Simulation summary

We ran r2SCAN+rVV10 on the etch step (*Si)(*SiH)2SiH + HCl(g) → (*Si)(*SiH)SiHCl + *SiH2 (HCl breaking the Si-Si chain bond) on Si(110), with one H on each top Si atom (1.25 nm² cell) and found that its change in the cell's outward dipole (at the transition state, from the surface before the step) is -0.58 e Å, its Hirshfeld charge of the reacting Cl atom (at the transition state) is -0.27 e, its Hirshfeld charge of the reacting H atom (at the transition state) is -0.03 e and its change in the cell's outward dipole (with the products adsorbed, from the surface before the step) is -0.13 e Å. We ran DFT (r2SCAN) on a Zn atom (bonded to 4 O; 3.73 Å from the defect) at an O vacancy holding one H (charge +1; as H on metal; the missing O was bonded to 2 In and 1 Zn; nearest metals In at 2.1 Å, Zn at 2.5 Å, In at 2.6 Å, Zn at 2.9 Å and Zn at 3.7 Å) in low-density amorphous structure of InGaZnO4 at 4.75 grams per cubic centimetre (remark: not checked against measurements; a learned potential made the glass; without the cell's charged background, about 0.2 eV higher per unit of positive charge; with the core hole its sign may differ) and found that its initial-state Zn 1s binding-energy shift (relative to its element's mean in the defect-free film) is 0.32 eV and its initial-state Zn 1s binding-energy shift (relative to the same atom without the defect) is 0.24 eV. We ran HSE06-D3(BJ)//r2SCAN+rVV10 with a ωB97M-V cluster correction on the etch step (*O)Si(OH)3 + HF(g) → *OH + SiF(OH)3(g) (HF breaking the last Si-O back bond; once the site has reacted with 1 H2O) on low-quartz SiO2 (0001) surface covered with geminal silanols at 9.7 OH groups per nm² (simulation cell of 1.44 nm²) (remark: r2SCAN+rVV10 missed its lab check on barriers) and found that its activation barrier (from the adsorbed state) is 1.24 eV, its transition-state energy (relative to the separated reactants) is 0.96 eV, its reverse barrier (from the adsorbed products) is 1.73 eV and its overall barrier (largest rise from any state to a later one, desorption included) is 1.24 eV. We ran r2SCAN+rVV10 on aminated m-HfO2(001) (3.8 bridging NH2, 3.8 bridging OH per nm²) with adsorbed NH3 (intact molecule, surface coverage 0.95 nm^-2) (remark: the surface is metastable, as it has a lower form) and found that its shortest bond from adsorbate N to surface Hf is 2.42 Å, its shortest hydrogen bond (N-H···O, from the adsorbate's H to the acceptor) is 2.20 Å and its largest change in N-H bond length on adsorption is 0.007 Å.